Task: estimate the r²SCAN0 result for h-MgO in P6₃/mmc (at 2 GPa).
Answer: calculated electronic band gap 6.27 eV
Experimentally, MgO (Fm-3m) at ambient pressure has a band gap of 7.8 eV (direct).